First-principles data

DFT-LDA run on TiTa2NbO8 (Immm) finished: density of states within about 0.4 eV of the Fermi energy = 0.529 states/eV per atom